UAgBa3S6 (space group R-3c); r²SCAN+rVV10; principal EFG component Vzz at the Ag site -2.81 ×10²¹ V/m²; Ag quadrupolar asymmetry parameter ηQ 0.00; principal EFG component Vzz at the Ba site 5.80 ×10²¹ V/m²; Ba quadrupolar asymmetry parameter ηQ 0.96; magnitude of e²qQ/h at the Ba site 33.1 MHz; maximum barium nuclear quadrupole resonance (NQR) frequency 18.9 MHz